{"formula": "monoclinic HfWO5", "sg": "Pm", "case": "+1% biaxial strain in the (001) plane", "xc": "PBE", "calculated minimum vertical band gap [eV]": 0.725}
{"formula": "cubic Ge3N4 (germanium nitride)", "sg": "I-43d", "case": "+1.5% biaxial strain in the (111) plane, other dimensions held", "xc": "PBE0@PBE", "calculated minimum vertical band gap [eV]": 3.681}